Calculated properties

1. Co-Al compound CoAl (P6/mmm): optB86b-vdW density of electronic states g(E) within roughly 0.2 eV on either side of the Fermi level 1.165 states/eV per atom, DOS spin polarization near EF -60.60 %, maximum site-projected spin moment 0.538 μB